Calculated properties

compound & symmetry & functional & splitting of the top two valence bands [eV] \\
\hline
Li4BeO3 & Cc, monoclinic & r2SCAN meta-GGA & 0.00 \\
RbTlCl2 & P4/mmm & r2SCAN+rVV10 & 1.06 \\
C7H6O4S & P21/c & r2SCAN+rVV10 & 0.00 \\
CuVO3 & Cm, monoclinic & r2SCAN meta-GGA & 0.30 \\
Zr2Pd2GaSb & I-42d & r2SCAN meta-GGA & 0.00 \\
KB21H18 & C2, monoclinic & r2SCAN meta-GGA & 0.00 \\
Cd2InPaO6 & R3, rhombohedral & r2SCAN meta-GGA & 0.27 \\
BaAlPaO5 & C2/c, monoclinic & r2SCAN meta-GGA & 0.11 \\
K3AlAs2 & P-1, triclinic & r2SCAN+rVV10 & 0.04 \\
CdPdO3 & R-3, rhombohedral & r2SCAN meta-GGA & 0.30 \\
CsKIBr & R3m & r2SCAN+rVV10 & 0.00 \\
C10H12Ag2N2O6S8 & P21/c, monoclinic & r2SCAN+rVV10 & 0.00 \\